First-principles data

GGA-PBEsol predicts that V segregated at the Σ5 (210)[001] symmetric tilt grain boundary in fcc Cu (one solute atom per 0.86 nm²) (remark: the same calculation in r2SCAN missed its lab check) has a lowest segregation energy, referenced to a substitutional site in bulk Cu (negative values favour segregation) of -0.19 eV.

RPBE gives Ca segregated to the coincidence interface between Cu(111) and Ru(0001) (one solute atom per 0.72 nm², matched at 13:12 surface cells, rotated by 16.1°, Ru strained by -2.7% and -2.7%) (remark: not checked against measurements; an idealized interface, with no sites tried inside the Ru) a lowest segregation energy, referenced to a substitutional site in bulk Cu (negative values favour segregation) of -0.49 eV.

r2SCAN meta-GGA gives Zn at the Cu(001)/TiN(001) coincidence interface (substituting on the most compressed Cu site, one solute atom per 0.83 nm², matched at 13:9 surface cells, rotated by 33.7°, TiN strained by 1.5% and 1.5%) (remark: not checked against measurements; an idealized interface, with no sites tried inside the TiN) an E<sub>seg</sub> vs. substitutional solute in bulk Cu (E<sub>seg</sub> < 0: segregation favored) of -0.09 eV.

r2SCAN meta-GGA predicts that Ar at the coincidence interface of Cu(111) with bcc Ta(110) (substituting for Cu 3.1 Å from the interface plane, one solute atom per 0.78 nm², matched at 14:10 surface cells, rotated by 10.2°, Ta strained by 3.1% and -2.7%) (remark: not checked against measurements; an idealized interface, with no sites tried inside the Ta) has an E<sub>seg</sub> vs. substitutional solute in bulk Cu (E<sub>seg</sub> < 0: segregation favored) of -0.53 eV.